At the r2SCAN+rVV10 level, the band of the rock of CH2 bonded to C and N (mixed with the C-C stretch of CH2 bonded to C and N; the 3rd highest in wavenumber of 4 such; one mode per cell) at the reacting site after the step O-H* + SiMe3(NC4H8) → O-SiMe2(NC4H8)* + CH4 on α-cristobalite SiO2(101) with 4.9 single silanols per nm² (1.6 nm² cell) (remark: such values missed their lab check in r2SCAN+rVV10; the product may have lower forms) shows a harmonic frequency of 956 cm-1.
According to r2SCAN+rVV10, the band of the bend of OH bonded to Al (2 modes per cell) at the reacting site after the step O-H* + HfCl4 → O-HfCl3* + HCl on AlN(10-10) with OH and H coadsorbed one per site on all first-layer Al and N atoms respectively (cell area 0.9 nm²) (remark: the product may have lower forms) has a harmonic vibrational frequency (intensity-weighted average) of 691 cm-1.
At the PBEsol level, the band of the bend of OH bonded to two Al (the 2nd highest in wavenumber of 4 such; one mode per cell) at the reacting site after the step O-H* + HfCl4 → O-HfCl3* + HCl on amorphous Al2O3 surface with 7.2 OH groups per nm² (cell area 1.1 nm²) (remark: such values missed their lab check in r2SCAN+rVV10; one small patch, and a learned potential made the glass; other bonds also changed, which the equation doesn't show; the product may have lower forms) shows a harmonic frequency of 1087 cm-1.
At the RPBE at r2SCAN's lattice level, the Be–Sn complex (Be_Ga–Sn_Ga) in GaAs (gallium arsenide) (charge 0, Cs symmetry, local vibrational mode: the 2nd highest of 3) shows a vibrational wavenumber in the harmonic approximation using a cell with 64 sites and a single k point of 521 cm-1.